DFT results

When AgCuCdSiS4 [I-4] is calculated with DFT-HSE06, the calculated E_gap is 2.15 eV.
We ran DFT-r2SCAN on the (10-2) surface plane of titanium oxide (Ti11O18) [P1] and found that its DFT-r2SCAN CO adsorption energy is -1.025 eV.
Experimentally, TlInTe2 (I4/mcm) has a band gap of 0.86 eV (indirect). We ran G0W0@r²SCAN on tetragonal TlInTe2 and found that its calculated G0W0 band gap is 1.18 eV.
We ran HSE06+D3 on mercury indium tin phosphide (HgIn2SnP4) [I-42m] and found that its calculated lowest direct bandgap is 1.09 eV, its calculated band gap including spin-orbit coupling is 1.06 eV, its mass density is 5.69 g/cm^3 and its energy above the lowest-energy combination of other phases is 22 meV/atom.